crystal, space group, system, functional, remark, result
ScAl2Si, Cmcm, -, PET-MAD-S 1.6 (machine-learned potential), -, formation enthalpy -0.3 eV atom⁻¹
Cd5ZnSeS3Te2, No. 8, -2% (010) biaxial strain, HISS+SOC, -, computed E_gap 1.7 eV
Au2ZnSnSeTe3, No. 8, -, DFT-HSE06, -, average volume per atom 30 Å3/atom
MgPd5P, P4/mmm, -, vdW-DF-cx, -, density of states N(E) averaged over approximately EF ± 0.2 eV 0.304 states/eV per atom
Cs2Rb2NaLi3S4, No. 42, -, DFT-r2SCAN, -, formation enthalpy -1.4 eV atom⁻¹
cubic perovskite CsMgCl3, -, 1 GPa, DFT-r2SCAN, -, static dielectric constant ε0 8
Zn2Cd4SeTe5, No. 156, +1.5% (0001) biaxial strain, DFT-HSE06, without LO-TO splitting, ω_max(Γ) 214 cm-1
LuSc3N4, No. 187, -, B3PW91, -, computed lowest direct bandgap 2.504 eV
AuInS2, P-4m2, -, DFT (LDA), without LO-TO splitting, ω_max(Γ) 297 cm-1
KAlF2Cl2, No. 123, -, DFT-r2SCAN, without LO-TO splitting, ω_max(Γ) 555 cm-1
Ga2PSb, No. 115, -, DFT (LDA), -, average volume per atom 24 Å3/atom
K2LiNbO4, No. 82, -, DFT-PBEsol, -, B0 38 GPa
In2AlNSb2, No. 156, 2 GPa, r²SCAN+rVV10, -, average volume per atom 25 Å3/atom
TiPtHg, No. 129, -, HISS, -, computed E_gap 0.0 eV
RuCu2Ag, No. 216, -, HSEsol, -, lowest optical-branch frequency at the BZ center (negative for an imaginary mode) 146.6 cm-1
SrNiGe, No. 129, -, DFT-PBEsol, -, elastic stiffness coefficient c33 26.10 GPa; elastic stiffness coefficient c44 24.30 GPa; unscreened plasma energy averaged over polarisation directions 3.938 eV; Drude plasma frequency for light polarized in the basal plane 4.457 eV; (ρλ)_avg over directions 13.04 10⁻¹⁶ Ω m²; ab-plane ρ × λ 10.05 10⁻¹⁶ Ω m²